First-principles data

Within HSE06, rhombohedral BeCd4STe4 (R3m) is found to have a ΔH_f of -0.54 eV/atom.